BN (F-43m), H–Si complex (H<sub>i</sub>–Si<sub>B</sub>), charge +1, spin 1/2, about C3v symmetry, nucleus: N with 3 B at 1.57 Å and 1 Si at 1.70 Å, 3.32 Å from the atom with the most spin | DFT-HSE06 (remark: this charge is never the stable one) | ¹⁴N Fermi contact hyperfine constant: 4.87 MHz | dipolar hyperfine coupling T of ¹⁴N (A∥ = A<sub>iso</sub> + 2T): 0.40 MHz | C<sub>Q</sub>(¹⁴N): -0.65 MHz | EFG asymmetry parameter η: 0.00 | atomic spin population (Voronoi partitioning): 0.005 electrons | s-orbital spin population in the atom's PAW sphere: 0.002 electrons
wurtzite AlN (P63mc), Ge on Al's site next to Zn on Al's site, charge -1, spin 1/2, about C1 symmetry, nucleus: N with 3 Al at 1.87 to 1.89 Å and 1 Ge at 2.00 Å, 2.0 Å from the atom with the most spin | PBEsol on HSE06 geometries (remark: this charge is never the stable one) | ¹⁴N Fermi contact hyperfine constant: 68.6 MHz | dipolar hyperfine coupling T of ¹⁴N (A∥ = A<sub>iso</sub> + 2T): 4.56 MHz | C<sub>Q</sub>(¹⁴N): 1.53 MHz | atomic spin population (Voronoi partitioning): 0.115 electrons
hexagonal GaN, Ca–B complex (Ca<sub>Ga</sub>–B<sub>Ga</sub>), charge 0, spin 1/2, about Cs symmetry, nucleus: N with 3 Ga at 1.96 Å, with the most spin | DFT-HSE06 | ¹⁴N Fermi contact hyperfine constant: 31.8 MHz | dipolar hyperfine coupling T of ¹⁴N (A∥ = A<sub>iso</sub> + 2T): 38.0 MHz | C<sub>Q</sub>(¹⁴N): 4.42 MHz | EFG asymmetry parameter η: 0.05 | atomic spin population (Voronoi partitioning): 0.840 electrons | s-orbital spin population in the atom's PAW sphere: 0.022 electrons
beta-Si3N4 (P63/m), Rh on Si's site, charge -2, spin 3/2, about Cs symmetry, nucleus: N with 2 Si at 1.64 to 1.65 Å and 1 Rh at 2.00 Å, 2.0 Å from the atom with the most spin | r2SCAN on HSE06 geometries (remark: in a test radical the isotropic part was over 25% off the all-electron value) | ¹⁴N Fermi contact hyperfine constant: 8.92 MHz | dipolar hyperfine coupling T of ¹⁴N (A∥ = A<sub>iso</sub> + 2T): -1.50 MHz
baddeleyite-type HfO<sub>2</sub>, Cu–N complex (Cu<sub>i</sub>–N<sub>O</sub>), charge +1, spin 1/2, on the O site with 3 Hf at a mean 2.08 Å, about C1 symmetry, nucleus: N with 1 Cu at 1.90 Å and 3 Hf at 2.09 to 2.14 Å, part of the defect, 1.9 Å from the atom with the most spin | r2SCAN on HSE06 geometries (remark: in a test radical the isotropic part was over 25% off the all-electron value) | ¹⁴N Fermi contact hyperfine constant: 12.2 MHz | dipolar hyperfine coupling T of ¹⁴N (A∥ = A<sub>iso</sub> + 2T): 8.10 MHz